First-principles data

We ran rVV10 on rhombohedral zinc indium sulfide ((0001) biaxial strain, ε = +1%) (remark: without LO-TO splitting) and found that its ω$_{max}$(Γ) is 337 cm-1.
We ran PET-OMat-S (machine-learned potential) on Cu2PS4 [I-42m] and found that its volume per atom is 19.6 Å^3/atom.
When MnCo$_{4}$Ga$_{3}$ [R$\bar{3}$m] ((0001) biaxial strain, ε = -2.4%) is calculated with r²SCAN, the (0001) out-of-plane strain is 1.602 %.
When Cd$_{2}$Mg$_{2}$S$_{3}$Se [Pmm2] is calculated with GW (G0W0@r2SCAN), the computed E$_{g}$^dir is 3.188 eV.